First-principles data

According to r2SCAN+D3(BJ)+SOC, a neutral bismuth-on-phosphorus antisite defect in BiPTi2 (P6_3/mmc) (32-atom cell) has a density of states N(E) averaged over approximately EF ± 0.4 eV of 0.524 states/eV per atom.
According to OFR2, ordered Cr3Sn0.75Si0.25 (Fm-3) has a density of states N(E) averaged over approximately EF ± 0.4 eV of 0.910 states/eV per atom.
According to HSE06, an antimony-for-nickel substitution in NiV3 (Pm-3n) (25% Sb) has a density of states N(E) averaged over approximately EF ± 0.4 eV of 0.876 states/eV per atom.
At the LDA level, an aluminum-for-silicon substitution (site 3 of 5) in GeSi5Sn6 (Pm) (1 in 10) shows a density of states N(E) averaged over approximately EF ± 0.4 eV of 0.173 states/eV per atom.
At the HSE06 level, a silicon-for-germanium substitution (site 1 of 3) in Ca2GaGe4Zn3 (C222) (1 in 12) shows a density of states N(E) averaged over approximately EF ± 0.4 eV of 0.177 states/eV per atom.
According to PBEsol, Sr2Au3Bi (Fmmm) has a density of states N(E) averaged over approximately EF ± 0.4 eV of 0.318 states/eV per atom.
At the r²SCAN level, Cu2PdSe4 (Imma) shows a density of states N(E) averaged over approximately EF ± 0.4 eV of 0.610 states/eV per atom.
At the r²SCAN level, the neutral antimony self-interstitial in Sb3Zr5 (P6_3/mcm) (48-atom cell) shows a density of states N(E) averaged over approximately EF ± 0.4 eV of 0.701 states/eV per atom.